Simulation summary

formula, symmetry, functional, birefringence (λ = 589 nm), index of refraction at 589 nm, calculated energy of the absorption threshold above the fundamental gap [eV]
TiGe2N4, R-3, "an independent-particle absorption spectrum (r2SCAN, shifted to HSE06's gap)", 0.019, 2.37, 0.60
K2CdO2, "Pbcn, no. 60", "an independent-particle absorption spectrum (r2SCAN, shifted to HSE06's gap)", 0.130, 1.89, 0.11
HgCd2Br6, "C222, no. 21", "an independent-particle absorption spectrum (r2SCAN+rVV10, shifted to HSE06's gap)", 0.044, 2.04, 0.03
Sb2SiS4F4, "C2, no. 5", "an independent-particle absorption spectrum (r2SCAN+rVV10, shifted to HSE06's gap)", 0.857, 2.60, 0.81
Ca4AsCl5, "R-3m, no. 166", "an independent-particle absorption spectrum (r2SCAN, shifted to HSE06's gap)", 0.017, 2.00, 0.00
InOBr (indium oxybromide), "Pmmn, no. 59", "an independent-particle absorption spectrum (r2SCAN+rVV10, shifted to HSE06's gap)", 0.192, 2.02, 0.25
Cs2TeI2Cl4, "I4/mmm, no. 139", "an independent-particle absorption spectrum (r2SCAN+rVV10, shifted to HSE06's gap)", 0.992, 2.59, 0.25
CsBrCl4, I4/mcm, "an independent-particle absorption spectrum (r2SCAN+rVV10, shifted to HSE06's gap)", 0.326, 2.08, 0.22
titanite-type CaGe2O5, "C2/c, no. 15", "an independent-particle absorption spectrum (r2SCAN+rVV10, shifted to HSE06's gap)", 0.041, 1.85, 0.42
Hg6(B3O6)(BO3), "R3, no. 146", "an independent-particle absorption spectrum (r2SCAN, shifted to HSE06's gap)", 0.172, 2.16, 0.16
Li2BaGeSe4, "I-42m, no. 121", "an independent-particle absorption spectrum (r2SCAN+rVV10, shifted to HSE06's gap)", 0.035, 2.45, 1.11
BaAlGeF, "P3m1, no. 156", "an independent-particle absorption spectrum (r2SCAN+rVV10, shifted to HSE06's gap)", 1.876, 4.27, 0.82